Calculated properties

| Crystal | Symmetry | System | Functional | Remark | Result |
|---|---|---|---|---|---|
| Pb2FeTaO6 | P4/mmm | - | DFT (r2SCAN) | not the ground state; doubtful: it includes the strain energy of another functional's geometry | ΔH_f -2.07 eV atom⁻¹ |
| LaLuCO | R3m | - | SevenNet-0 (machine-learned potential) | without LO-TO splitting | top zone-centre optical mode 492 cm^-1 |
| MgZnO2 | P-4m2 | -2% biaxial strain in the (001) plane | DFT-PBE | - | E_strain 3.411 meV/atom; average of the two in-plane principal stresses (tension taken as positive) -2.215 GPa |
| Mn2Ge2Se3Te | Pm | - | LDA (VWN) | - | average DOS within approximately ±0.2 eV of the Fermi level 0.321 states/eV per atom; spin polarisation in the vicinity of the Fermi level -12.49 %; maximum local spin moment 4.214 Bohr magnetons |
| cubic perovskite BaMoO3 | Pm-3m | at 10 GPa | WC | - | average DOS within approximately ±0.2 eV of the Fermi level 0.360 states/eV per atom |
| ordered Sc0.25In0.75N | Cm | on the lattice of In3GaN4 | hybrid DFT (HSE06) | - | theoretical band gap E_g 2.00 eV |
| InAl5P6 | Cm | - | PET-OMat-S (machine-learned potential) | - | ΔH_f -0.55 eV atom⁻¹ |
| Ti2Sn2TeS3Se4 | - | ultrathin sheet | DFT-PBE | - | average DOS within approximately ±0.2 eV of the Fermi level 0.223 states/eV per atom |
| Hf2W5N7 | C2/m | - | DFT (r2SCAN) | - | average DOS within approximately ±0.4 eV of the Fermi level 0.241 states/eV per atom |
| ordered Sc0.75Al0.25N | R-3m | -0.5% uniaxial strain along [11-20] | DFT-PBE | - | cell volume per atom 10.7 Å3/atom |
| ZrSnS4 | P2/m | - | rVV10 | without LO-TO splitting | top zone-centre optical mode 310 cm^-1 |
| In2GaScN4 | I-4 | +0.8% biaxial strain in the (100) plane | DFT-PBEsol | doubtful | direction-averaged hole mass m_h (harmonic mean) 1.970 m₀ |